formula & symmetry & functional & remark & energy of mixing from Sc2S3 and Sc2Te3 in the C2/c structure [meV/atom] \\
\hline
Sc2Te2S & C2/c & WC & doubtful: it includes the strain energy of another functional's geometry & 53.22 \\